A complex of substitutional lanthanum on the hafnium site and a missing oxygen atom in ordered Hf₀.₅Zr₀.₅O₂ (Pc) (polar orthorhombic phase, Hf and Zr in alternate (001) planes, charge -1, on the O site with 2 Hf at 2.04 to 2.13 Å and 1 Zr at 2.17 Å, atom: Hf with 6 O at 2.03 to 2.24 Å, 2.2 Å from the defect) was studied in r2SCAN ΔSCF (remark: such values missed their lab check, which had only other elements; the frozen core may make Hf's shifts 10 to 20% too large), where its E_B(Hf 4f) − E_B(Hf 4f, perfect crystal) equals -0.84 eV, its initial-state component of the hafnium 4f XPS chemical shift, referenced to the defect-free host equals -0.34 eV and its final-state term of the Hf 4f CLS (referenced to the defect-free bulk) equals -0.50 eV.

Within HSE06 ΔSCF on r2SCAN geometries, a complex of substitutional titanium on the hafnium site and a missing oxygen atom in zircon-type HfSiO₄ (charge +2, atom: Hf with 7 O at 2.06 to 2.35 Å, 2.4 Å from the defect) (remark: such values missed their lab check, which had only other elements; the frozen core may make Hf's shifts 10 to 20% too large) is found to have an E_B(Hf 4f) − E_B(Hf 4f, perfect crystal) of 0.77 eV.

A Hf atom (bonded to 6 O at 1.99 to 2.22 Å; 2.4 Å from the defect's centre; 1.7 Å into the amorphous HfO2 from the interface) at an O vacancy (charge +2; 0.1 Å into the amorphous Al2O3 from the interface) in a stack of a-HfO₂/a-Al₂O₃ stack was studied in r2SCAN ΔSCF on HSE06 geometries (remark: atoms' shifts narrowly missed their lab check; one small model of the interface; includes a wider rearrangement of the stack; atoms move off their sites; a lower structure may be missing; the frozen core made Hf's shifts 21% too large in test molecules), where its ΔE_B(Hf 4f) relative to the same atom in the defect-free system equals 0.34 eV.

Within r2SCAN ΔSCF on HSE06 geometries, a Hf atom (bonded to 6 O at 1.96 to 2.82 Å and 1 H at 1.98 Å; bonded to the added H; 1.3 Å into the orthorhombic Hf0.5Zr0.5O2 from the interface) at an O vacancy with added H (charge +1; 0.4 Å into the orthorhombic Hf0.5Zr0.5O2 from the interface) in a stack of o-phase Hf₀.₅Zr₀.₅O₂(100) on an amorphous SiO₂ layer (remark: atoms' shifts narrowly missed their lab check; one small model of the interface; the alloy is an ordered stand-in; includes a wider rearrangement of the stack; the frozen core made Hf's shifts 21% too large in test molecules) is found to have a Hf 4f core-level shift from the average line within undefected orthorhombic-phase Hf₀.₅Zr₀.₅O₂ of -0.04 eV.

A Hf atom (bonded to 6 O at 2.05 to 2.23 Å; 2.4 Å from the defect's centre; 5.6 Å into the amorphous HfO2 from the interface) at an O vacancy (charge +2; 6.2 Å into the amorphous HfO2 from the interface) in a stack of a-HfO₂ on monolayer WS₂ was studied in PBEsol ΔSCF on HSE06+D3(BJ) geometries (remark: atoms' shifts narrowly missed their lab check; one small model of the interface; includes a wider rearrangement of the stack; the frozen core made Hf's shifts 21% too large in test molecules), where its ΔE_B(Hf 4f) relative to the same atom in the defect-free system equals 0.69 eV, its initial-state component of the Hf 4f CLS vs. the same atom in the defect-free cell equals 0.73 eV and its final-state (screening) contribution to the Hf 4f binding energy shift relative to the same atom in the defect-free structure equals -0.04 eV.

A Hf atom (bonded to 5 O at 2.05 to 2.27 Å and 1 H at 2.22 Å; bonded to the added H; 2.0 Å into the orthorhombic Hf0.5Zr0.5O2 from the electrode's outer plane that the polarization points towards) at interstitial H (1.4 Å outside the electrode's outer plane that the polarization points towards) in a stack of W(001)/Hf₀.₅Zr₀.₅O₂/W(001) heterostructure with Hf₀.₅Zr₀.₅O₂ in the orthorhombic phase was studied in LAK ΔSCF on r2SCAN geometries (remark: atoms' shifts narrowly missed their lab check; one small model of the interface; without the defect, a final state screened by an electron from the metal, up to 1 eV under the poorly screened one; a final state screened by an electron from the metal, up to 1 eV under the poorly screened one; the frozen core made Hf's shifts 21% too large in test molecules), where its ΔE_B(Hf 4f) relative to the same atom in the defect-free system equals 0.18 eV.

A Hf atom (bonded to 6 O at 2.02 to 2.47 Å and 1 H at 2.33 Å; bonded to the added H; 4.5 Å into the amorphous HfO2 from the interface) at interstitial H (charge +1; 5.6 Å into the amorphous HfO2 from the interface) in a stack of a-HfO₂/a-In₃GaZn₂O₈ stack was studied in r2SCAN ΔSCF on HSE06 geometries (remark: atoms' shifts narrowly missed their lab check; one small model of the interface; the frozen core made Hf's shifts 21% too large in test molecules), where its ΔE_B(Hf 4f) relative to the same atom in the defect-free system equals 0.47 eV.

A complex of substitutional hafnium on the aluminum site and substitutional lanthanum on the aluminum site in α-Al₂O₃ (R3̄c) (charge +1, atom: Hf with 6 O at 2.01 to 2.07 Å, part of the defect) was studied in PBEsol ΔSCF on r2SCAN geometries (remark: such values missed their lab check, which had only other elements; the frozen core may make Hf's shifts 10 to 20% too large), where its Hf 4f XPS chemical shift vs. Hf on the Al site (q = +1) equals -0.33 eV.

A Hf atom (bonded to 6 O at 1.92 to 2.41 Å; 2.5 Å from the defect's centre; 0.6 Å into the amorphous HfO2 from the interface) at an O vacancy with added NH (charge +6; 1.6 Å into the amorphous InGaZn4O7 from the interface) in a stack of a-HfO₂/a-InGaZn₄O₇ stack was studied in PBEsol ΔSCF on HSE06 geometries (remark: atoms' shifts narrowly missed their lab check; one small model of the interface; includes a wider rearrangement of the stack; an unsure alignment; atoms move off their sites; the passivant doesn't stay bonded at the defect; the frozen core made Hf's shifts 21% too large in test molecules), where its Hf 4f BE shift (reference: mean peak position inside the amorphous HfO₂, defect absent) equals 0.35 eV, its ΔE_init(Hf 4f) relative to the mean binding energy inside defect-free a-HfO₂ equals 0.32 eV and its total minus initial-state Hf 4f BE shift, both measured from the mean line inside the amorphous HfO₂ with the defect absent equals 0.03 eV.

Within r2SCAN ΔSCF, a complex of substitutional barium on the hafnium site and substitutional carbon on the oxygen site in monoclinic HfO₂ (P2₁/c) (charge +2, on the O site with 3 Hf at 2.04 to 2.14 Å, atom: Hf with 6 O at 2.06 to 2.22 Å and 1 C at 2.39 Å, 2.3 Å from the defect) (remark: such values missed their lab check, which had only other elements; the frozen core may make Hf's shifts 10 to 20% too large) is found to have an E_B(Hf 4f) − E_B(Hf 4f, perfect crystal) of 0.42 eV, an initial-state component of the hafnium 4f XPS chemical shift, referenced to the defect-free host of 0.49 eV and a final-state term of the Hf 4f CLS (referenced to the defect-free bulk) of -0.07 eV.

A Hf atom (bonded to 1 H at 1.98 Å and 6 O at 2.06 to 2.29 Å; bonded to the added H; 2.7 Å into the monoclinic HfO2(010) from the electrode's outer plane) at interstitial H (1.6 Å into the monoclinic HfO2(010) from the electrode's outer plane) in a stack of Mo(110)/m-HfO₂(010)/Mo(110) MIM structure with 5.6 added oxygen atoms per nm² was studied in LAK ΔSCF on r2SCAN geometries (remark: atoms' shifts narrowly missed their lab check; one small model of the interface; without the defect, a final state screened by an electron from the metal, up to 1 eV under the poorly screened one; the frozen core made Hf's shifts 21% too large in test molecules), where its ΔE_B(Hf 4f) relative to the same atom in the defect-free system equals -0.23 eV.

Within PBEsol ΔSCF on HSE06+D3(BJ) geometries, a Hf atom (bonded to 6 O at 2.07 to 2.21 Å; 2.1 Å from the defect's centre; 5.3 Å into the amorphous HfO2 from the interface) at an O vacancy (charge 0; 5.1 Å into the amorphous HfO2 from the interface) in a stack of a-HfO₂ on monolayer MoS₂ (remark: atoms' shifts narrowly missed their lab check; one small model of the interface; the frozen core made Hf's shifts 21% too large in test molecules) is found to have a Hf 4f BE shift (reference: mean peak position inside the amorphous HfO₂, defect absent) of -0.67 eV, a ΔE_init(Hf 4f) relative to the mean binding energy inside defect-free a-HfO₂ of -0.26 eV and a total minus initial-state Hf 4f BE shift, both measured from the mean line inside the amorphous HfO₂ with the defect absent of -0.41 eV.

A complex of substitutional hafnium on the indium site and substitutional nitrogen on the oxygen site in cubic In₂O₃ (charge 0, on the In site with 6 O at 2.13 to 2.23 Å, atom: Hf with 1 N at 2.07 Å and 5 O at 2.07 to 2.21 Å, part of the defect) was studied in r2SCAN ΔSCF (remark: such values missed their lab check, which had only other elements; the frozen core may make Hf's shifts 10 to 20% too large), where its Hf 4f XPS chemical shift vs. Hf on the In site (q = +1) equals -0.84 eV, its Hf 4f BE shift due to initial-state effects, relative to the Hf-on-In defect at q = +1 equals -0.70 eV and its final-state contribution to the Hf 4f core-level shift relative to Hf on the In site in charge state +1 equals -0.14 eV.

A Hf atom (bonded to 6 O at 2.04 to 2.47 Å and 1 H at 2.05 Å; bonded to the added H; 2.9 Å into the monoclinic HfO2(001) from the electrode's outer plane) at interstitial H (1.8 Å into the monoclinic HfO2(001) from the electrode's outer plane) in a stack of metal-insulator-metal stack (monoclinic HfO₂(001), Ti₃AlC(001) electrodes) was studied in PBEsol ΔSCF on r2SCAN geometries (remark: atoms' shifts narrowly missed their lab check; one small model of the interface; the stack's own moments are left out; without the defect, a final state screened by an electron from the metal, up to 1 eV under the poorly screened one; a final state screened by an electron from the metal, up to 1 eV under the poorly screened one; the frozen core made Hf's shifts 21% too large in test molecules), where its ΔE_B(Hf 4f) relative to the same atom in the defect-free system equals -0.01 eV, its initial-state component of the Hf 4f CLS vs. the same atom in the defect-free cell equals 0.01 eV and its final-state (screening) contribution to the Hf 4f binding energy shift relative to the same atom in the defect-free structure equals -0.02 eV.

A Hf atom (bonded to 8 O at 1.99 to 2.40 Å; 3.2 Å from the defect's centre; 2.9 Å into the amorphous HfO2 from the interface) at an O vacancy with added N (charge +4; spin moment 1 μB; 0.3 Å into the amorphous HfO2 from the interface) in a stack of amorphous HfO2 on amorphous InGa3Zn2O8 was studied in HSE06 ΔSCF (remark: atoms' shifts narrowly missed their lab check; one small model of the interface; the mean of any spin-split line; includes a wider rearrangement of the stack; atoms move off their sites; the frozen core made Hf's shifts 21% too large in test molecules), where its ΔE_B(Hf 4f) relative to the same atom in the defect-free system equals 0.34 eV.

Hf on Y's site next to interstitial O in cubic Y2O3 (Ia-3) (charge -1, on the Y site with 6 O at 2.25 to 2.33 Å, atom: Hf with 7 O at 2.06 to 2.45 Å, part of the defect) was studied in r2SCAN ΔSCF (remark: such values missed their lab check, which had only other elements; the frozen core may make Hf's shifts 10 to 20% too large), where its Hf 4f XPS chemical shift vs. Hf on the Y site (q = +1) equals -0.59 eV, its Hf 4f BE shift due to initial-state effects, relative to the Hf-on-Y defect at q = +1 equals -0.54 eV and its final-state contribution to the Hf 4f core-level shift relative to Hf on the Y site in charge state +1 equals -0.05 eV.

Ca on Al's site next to Hf on Al's site in wurtzite AlN (P63mc) (charge 0, atom: Hf with 5 N at 1.98 to 2.84 Å, part of the defect) was studied in PBEsol ΔSCF on r2SCAN geometries (remark: such values missed their lab check, which had only other elements; the frozen core may make Hf's shifts 10 to 20% too large), where its Hf 4f XPS chemical shift vs. Hf on the Al site (q = +1) equals -0.75 eV.

A complex of substitutional hafnium on the silicon site and substitutional hafnium on the silicon site in β-Si₃N₄ (P6₃/m) (charge 0, atom: Hf with 5 N at 1.98 to 2.87 Å, part of the defect) was studied in r2SCAN ΔSCF (remark: such values missed their lab check, which had only other elements; the frozen core may make Hf's shifts 10 to 20% too large), where its Hf 4f XPS chemical shift vs. Hf on the Si site (q = 0) equals -0.04 eV, its Hf 4f BE shift due to initial-state effects, relative to the Hf-on-Si defect at q = 0 equals -0.01 eV and its final-state contribution to the Hf 4f core-level shift relative to Hf on the Si site in charge state 0 equals -0.03 eV.

Within PBEsol ΔSCF on HSE06 geometries, a Hf atom (bonded to 6 O at 1.98 to 2.28 Å; 3.4 Å from the defect's centre; 3.6 Å into the amorphous HfO2 from the SiO2/HfO2 interface nearest the channel's lower face) at an O vacancy (charge +2; 4.8 Å into the amorphous HfO2 from the SiO2/HfO2 interface nearest the channel's upper face) in a stack of HfO2/SiO2 on Si(110) (remark: atoms' shifts narrowly missed their lab check; one small model of the interface; includes a wider rearrangement of the stack; a final state kept from drawing electrons into an empty level; the frozen core made Hf's shifts 21% too large in test molecules) is found to have a Hf 4f BE shift (reference: mean peak position inside the amorphous HfO₂, defect absent) of 0.72 eV, a ΔE_init(Hf 4f) relative to the mean binding energy inside defect-free a-HfO₂ of 0.79 eV and a total minus initial-state Hf 4f BE shift, both measured from the mean line inside the amorphous HfO₂ with the defect absent of -0.07 eV.

A Hf atom (bonded to 6 O at 2.01 to 2.23 Å; 2.3 Å from the defect's centre; 0.4 Å into the amorphous HfO2 from the interface) at an O vacancy (charge 0; 0.9 Å into the amorphous InGaZnO4 from the interface) in a stack of amorphous HfO2 on amorphous InGaZnO4 was studied in r2SCAN ΔSCF on HSE06 geometries (remark: atoms' shifts narrowly missed their lab check; one small model of the interface; the frozen core made Hf's shifts 21% too large in test molecules), where its ΔE_B(Hf 4f) relative to the same atom in the defect-free system equals -0.21 eV.